Simulation summary

Formula  Case  Method  Zero-point energy [eV]  Lowest harmonic wavenumber ν̃_min [cm^-1]  Maximum harmonic vibrational wavenumber [cm^-1]
gaseous AlH2(NCO)⁻  doublet, anion of: dihydrido(isocyanato)aluminium  ωB97X-D3(BJ)  0.685  62  2346